[DFT-r2SCAN] ScVSb in Pnma, (001) surface, 12.6 Å film: mean density of states in a window of roughly ±0.2 eV centred on EF = 0.750 states/eV per atom
[DFT-PBEsol] Au3InGaSb, (100) film, about 8 Å thick (on the ordered crystal's own axes), with Al for the outermost In: mean density of states in a window of roughly ±0.2 eV centred on EF = 0.368 states/eV per atom
[DFT-r2SCAN] PdNiF2 in R-3m, (11-20) surface, 8.6 Å film: mean density of states in a window of roughly ±0.2 eV centred on EF = 0.607 states/eV per atom, near-EF spin polarization = -86.15 %, highest spin moment of any atom = 1.636 μ_B
[DFT-HSE06] W4Mo4Cr in Fmmm, (010) surface, 9.3 Å film (remark: doubtful): mean density of states in a window of roughly ±0.2 eV centred on EF = 0.442 states/eV per atom
[DFT-PBEsol] Ta3V in Fm-3m: mean density of states in a window of roughly ±0.2 eV centred on EF = 1.479 states/eV per atom, ⟨vF⟩ = 4.797 10⁵ m/s
[DFT (LDA)] Hf3Zr6N in Cmc21, (010) surface, 8.4 Å film: mean density of states in a window of roughly ±0.2 eV centred on EF = 1.210 states/eV per atom
[DFT (LDA)] VAu3 in P4/nmm, (100) surface, 9.3 Å film: mean density of states in a window of roughly ±0.2 eV centred on EF = 0.480 states/eV per atom
[DFT-HSE06] SrMgAg in Pnma, (100) surface, 7.7 Å film (remark: doubtful): mean density of states in a window of roughly ±0.2 eV centred on EF = 0.438 states/eV per atom